First-principles data

BaSrPtO3 (space group C2/m) by DD-PBE0+SOC → calculated smallest direct gap 2.161 eV
AgAuAl2O4 (space group No. 187), at 5 GPa by r2SCAN → lattice constant a 2.861 Å, lattice constant c 12.17 Å, density 8.139 g/cm³, mean distance to the nearest neighbour 1.951 Å, shortest distance from Al to its first shell of neighbours 1.902 Å, longest distance from Al to its first shell of neighbours 1.906 Å